Calculated properties

When Ti2VNi12Al (P-6m2) is calculated with r2SCAN, the E_f is -0.40 eV atom⁻¹.
When Rh2Ge (Pnma) is calculated with r2SCAN, the mean E_vac for a set of vacancies is 1.20 eV.